Calculated properties

- W(110) with half a monolayer of O adsorbed at three-fold hollows in a (2×1) pattern, surface W atom (bonded to O and 10 W, and to Cl and Mo of the adsorbate; 1.0 Å below the adsorbate-free surface's top heavy atom) beside reacted MoO2Cl2 (split into ClMoO2 (on W) and Cl (on W)), coverage 0.88 per nm²: r²SCAN ΔSCF on r²SCAN+rVV10 geometries (remark: its lab check passed, but had no case like this; other products may be lower) W 4f7/2 core-level binding energy (CLBE, Fermi-level reference, aligned to one measured peak) 31.63 eV, binding energy offset of the tungsten 4f7/2 photoemission peak from the substrate's own peak 0.24 eV, initial-state contribution to the substrate-referenced tungsten 4f7/2 binding-energy shift 0.35 eV, ΔBE_final(W 4f7/2) vs. substrate peak -0.11 eV